When SrPd2SiP (space group I4mm) is calculated with r2SCAN meta-GGA, the average Sr Bader charge is 1.39 e, the average Pd Bader charge is -0.47 e, the average Si Bader charge is 0.56 e and the average P Bader charge is -1.01 e.
When CsMoSbO6 (space group Ima2) is calculated with r2SCAN meta-GGA, the average Cs Bader charge is 0.92 e, the average Mo Bader charge is 2.88 e, the average Sb Bader charge is 3.15 e and the average O Bader charge is -1.16 e.
We ran r2SCAN meta-GGA on Ba4 Pd1 Sr2 (space group C2/m) and found that its average Ba Bader charge is 0.41 e, its average Sr Bader charge is 0.18 e and its average Pd Bader charge is -2.01 e.
We ran r2SCAN meta-GGA on V12NiGe3 (space group Pmmm) and found that its average V Bader charge is 0.47 e, its average Ni Bader charge is -1.44 e and its average Ge Bader charge is -1.41 e.